At the harmonic transition-state theory on rev-vdW-DF2 level, the reaction CO* → C* + O* on Si-terminated CoSi2(111) precovered with 16.1 Si per nm² (A = 1.12 nm²) (remark: this method missed its lab check on clean surfaces' barriers) shows a log10 of the forward rate constant in s⁻¹ at 200 °C of -5.0, a log10 of the forward rate constant in s⁻¹ at 300 °C of -2.2, a log10 of the forward rate constant in s⁻¹ at 400 °C of -0.1 and a reactive sticking coefficient at 300 °C (log10) of -16.2.
According to harmonic transition-state theory on rev-vdW-DF2, the reaction cyclo[CH2CH2CHCHCH]* → CpH* + H* on Si-terminated PtSi(011) (axes b < a < c) (remark: this method missed its lab check on barriers) has a log10 of the forward rate constant in s⁻¹ at 200 °C of 4.8, a log10 of the forward rate constant in s⁻¹ at 300 °C of 6.4, a log10 of the forward rate constant in s⁻¹ at 400 °C of 7.6 and a log10 of the reverse rate constant in s⁻¹ at 300 °C, per site at unit coverages of 2.2.
According to harmonic transition-state theory on RPBE//rev-vdW-DF2, the decomposition of surface-bound N$_2$H$_4$ to surface-bound NH$_2$NH and H on Ru(0001) with 9.8 coadsorbed NH per nm² (A = 1.02 nm²) (remark: the layer rearranges into a higher form than its reference, and a lower one may exist; the reactant is unbound in this method, so this means little) has a log10 of the forward rate constant in s⁻¹ at 200 °C of 3.5, a log10 of the forward rate constant in s⁻¹ at 300 °C of 5.2 and a log10 of the forward rate constant in s⁻¹ at 400 °C of 6.4.
According to harmonic transition-state theory on optB88-vdW//rev-vdW-DF2, Ti(CH$_3$C(CH$_2$)CH$_3$)(CH$_3$)Cl$_2$(ad) → Ti(CH$_3$)Cl$_2$(ad) + CH$_3$C(CH$_2$)CH$_3$(ad) on Al$_3$Ti(110) (Al-terminated) (remark: the same calculation in rev-vdW-DF2 missed its lab check on barriers; the saddle is mainly another motion than the bond's breaking) has a log10 of the forward rate constant in s⁻¹ at 200 °C of 4.6, a log10 of the forward rate constant in s⁻¹ at 300 °C of 6.0, a log10 of the forward rate constant in s⁻¹ at 400 °C of 7.0 and a log10 of the reverse rate constant in s⁻¹ at 300 °C, per site at unit coverages of 4.9.
According to harmonic transition-state theory on RPBE//rev-vdW-DF2, SiFN(CH$_3$)$_2$(ads) → SiN(CH$_3$)$_2$(ads) + F(ads) on CoSi(100) with mixed Co/Si termination has a log10 of the forward rate constant in s⁻¹ at 200 °C of 4.9, a log10 of the forward rate constant in s⁻¹ at 300 °C of 6.3, a log10 of the forward rate constant in s⁻¹ at 400 °C of 7.3 and a log10 of the reverse rate constant in s⁻¹ at 300 °C, per site at unit coverages of 10.7.
At the harmonic transition-state theory on RPBE//rev-vdW-DF2 level, the elementary step CH$_2$NH* + * → CHNH* + H* on θ-CuAl$_2$(001) with Al termination shows a log10 of the forward rate constant in s⁻¹ at 200 °C of 0.1, a log10 of the forward rate constant in s⁻¹ at 300 °C of 2.5, a log10 of the forward rate constant in s⁻¹ at 400 °C of 4.1, a log10 of the reverse rate constant in s⁻¹ at 300 °C, per site at unit coverages of 7.7 and a reactive sticking coefficient at 300 °C (log10) of -0.1.
According to harmonic transition-state theory on r2SCAN+rVV10//rev-vdW-DF2, the reaction Si3H8* → SiH3SiH2SiH2* + H* on Si-terminated ZrSi2(021) (axes c < a < b) (remark: the same calculation in rev-vdW-DF2 missed its lab check on barriers; a pose with a barely broken bond is lower) has a log10 of the forward rate constant in s⁻¹ at 200 °C of 11.7, a log10 of the forward rate constant in s⁻¹ at 300 °C of 11.9 and a log10 of the forward rate constant in s⁻¹ at 400 °C of 12.0.
At the harmonic transition-state theory on r2SCAN+rVV10//rev-vdW-DF2 level, surface decomposition of COH* to CO* + H* on the Al termination of RuAl(100) (remark: the same calculation in rev-vdW-DF2 missed its lab check on barriers) shows a log10 of the forward rate constant in s⁻¹ at 200 °C of 4.7, a log10 of the forward rate constant in s⁻¹ at 300 °C of 6.1, a log10 of the forward rate constant in s⁻¹ at 400 °C of 7.2 and a log10 of the reverse rate constant in s⁻¹ at 300 °C, per site at unit coverages of -3.6.